{"formula": "Mg3Sb", "sg": "Pm-3m", "xc": "GGA-PBEsol", "remark": "doubtful", "⟨vF⟩ [10⁵ m/s]": 8.728}
{"formula": "Ti2NbSi6", "sg": "C222", "xc": "GGA-PBE", "near-Fermi-level density of states (DOS, window half-width ≈ 0.2 eV) [states/eV per atom]": 0.309}
{"formula": "manganese monoselenide", "sg": "P6_3/mmc", "case": "+3.6% biaxial strain in the (11-20) plane", "xc": "GGA-PBEsol", "remark": "not the ground state", "near-Fermi-level density of states (DOS, window half-width ≈ 0.2 eV) [states/eV per atom]": 0.701, "⟨vF⟩ [10⁵ m/s]": 3.854, "spin polarization near EF [%]": -2.56, "largest atomic spin magnetic moment [μB]": 3.794, "total energy per atom referenced to zero strain [meV per atom]": 9.981, "mean in-plane stress σ∥ (positive = tensile) [GPa]": 2.873}
{"formula": "SnPb2Ge", "sg": "P-4m2", "case": "-3% uniaxial strain along [110]", "xc": "r²SCAN", "average transverse strain [%]": 1.164}
{"formula": "Ni3Cu3InSn", "sg": "Pmm2", "xc": "r²SCAN", "average volume per atom [Å^3/atom]": 15.0}
{"formula": "Ti3SiO8", "sg": "C2/m", "case": "on the lattice of Sn3SiO8", "xc": "GGA-PBE", "average nearest-neighbor distance ⟨dNN⟩ [angstrom]": 1.946, "mean distance d_avg of the 6 nearest atoms from the Ti site [angstrom]": 2.051}
{"formula": "CsZn2Al2", "sg": "I4/mmm", "xc": "DFT-LDA", "ΔHf [eV/atom]": 0.20}
{"formula": "Sn4PbTe5", "sg": "I4/mmm", "xc": "GGA-PBE", "average volume per atom [Å^3/atom]": 33.8}